Compound	Space group	Method	Result
CaRh6B4	P6/mmm	r2SCAN, Reuss's bound at 300 K	B_R (300 K, r2SCAN) 187.6 GPa
Ba3GaN3	P63/m	r2SCAN meta-GGA	atomic volume 23 Å³/atom
ordered ZnSe0.75S0.25(102)	I-42m	r2SCAN+rVV10	ionisation energy 6.0 eV
Mn5Al	Cmmm	r2SCAN meta-GGA	shear modulus μ 64 GPa; Young's modulus 149 GPa
Ti3Mn	Fm-3m	r2SCAN meta-GGA	E_form -0.1 eV atom⁻¹
SrAl2O4	C2	r2SCAN+rVV10	lowest optical phonon frequency 76 1/cm; maximum phonon frequency ω_max at Γ (with NAC) 950 1/cm; total width Δω of the hyperbolic spectral ranges 378 1/cm; lowest IR-active phonon frequency 76 1/cm
Hf6C	P-31m	the Boltzmann equation for a metal (r2SCAN, scaled by Ziman's formula, with PBEsol's spin-orbit correction)	phonon contribution to the resistivity at 77 K from Ziman's formula with the r2SCAN functional and any spin-orbit coupling (SOC) correction 11.69 μΩ-cm
YRh3As2	C2/m	r2SCAN meta-GGA	E_form -0.9 eV atom⁻¹
Sc2OsAu	Fm-3m	r2SCAN meta-GGA	calculated bandgap 0.0 eV
Y2IrGa3	Cm	r2SCAN meta-GGA	shear modulus μ 46 GPa; Young's modulus 119 GPa
Ba3Sc4O9	R-3m	r2SCAN meta-GGA	E_form -3.5 eV atom⁻¹
antifluorite Mg2Ge	Fm-3m	perturbation theory (r2SCAN)	electronic contribution to the dielectric constant as entered in AMSET 12.9